Crystal & Symmetry & Theory & Intraband plasma frequency [eV] & r.m.s. Fermi speed [×10⁵ m/s] & Figure of merit ρ$_{0λ}$ [×10⁻¹⁶ Ω m²] & Lowest plasma frequency ω$_p$ [eV] & Largest principal plasma frequency [eV] & ρλ product along the best axis [×10⁻¹⁶ Ω m²] \\
\hline
orthorhombic ZrIr & Cmcm & DFT-r2SCAN & 4.25 & 6.13 & 17.5 & 2.41 & 5.79 & 9.85 \\